Simulation summary

Crystal & Space group & System & Functional & Remark & Result \\
\hline
copper & Fm-3m & triangle-shaped copper nanoisland containing 6 atoms on the (111) terrace, 6×6 cell, unreconstructed, 1 ML high in bulk stacking, all edges A steps (square microfacets) & PBEsol & - & work function 4.6 eV \\
B-Ta2O5 & C2/c & Fe on Ta's site, in the growth that favours it most, with chemical potentials relative to the elements of -2.59 eV for Fe and -8.07 eV for Ta & r2SCAN with HSE06 band edges & not checked against measurements & formation energy with Fermi level at valence band top (charge +1) 1.87 eV; formation energy with Fermi level at valence band top (charge 0) 2.77 eV; formation energy with Fermi level at valence band top (charge -1) 4.39 eV; formation energy with Fermi level at valence band top (charge -2) 6.01 eV; formation energy with Fermi level at valence band top (charge -3) 9.84 eV; formation energy with Fermi level in mid gap 1.27 eV \\
adsorbate-free α-Al$_{2}$O$_{3}$(1-102) & - & ordered monolayer of the thiol C10H5F17S (R-SH → RS* + H*, R = 1H,1H,2H,2H-perfluorodecyl, H* on a surface anion), 3.08 × 10¹⁴ molecules/cm², 3 per cell & rev-vdW-DF2 & this kind of calculation missed its lab check; such tilts were far too large & mean tilt of the tails from the surface normal 35.7 degrees \\
Si-N scission by HO$_{2}$⁻(aq) (no O-O scission in the anion, SiCN modeled as the cluster Si(CH$_{2}$SiH$_{3}$)(OH)$_{2}$-NHSiH$_{3}$) & - & explicit solvation by 3 further H2O, 1 mol dm⁻³ etchant, by an associative mechanism & ωB97M-V/C-PCM//B3LYP-D4 & this method missed its lab check; ωB97M-V's Si-N barriers are far below those from measured etch rates & Gibbs energy barrier at 25 °C (largest rise from the reactants or any minimum reached first) 64.3 kJ/mol; log10 of the Eyring rate per bond in s⁻¹ (25 °C, 1 mol/L of etchant) 1.5 \\